Simulation summary

compound & symmetry & functional & high-frequency dielectric constant ε$_{∞}$ & ionic dielectric constant ε$_{ion}$ & refractive index & refractive index anisotropy (Δn) & electronic zero-frequency reflectivity R(0) & electronic polarizability volume [Å³ per formula unit] \\
\hline
trigonal Sc$_{2}$Se$_{3}$ & No. 163 & r2SCAN & 8.32 & 12.2 & 2.88 & 0.106 & 0.235 & 20.9 \\